{"compound": "(100)-oriented ScGaO3 surface", "space_group": "No. 12", "method": "r2SCAN meta-GGA", "surface energy [J/m^2]": 0.68}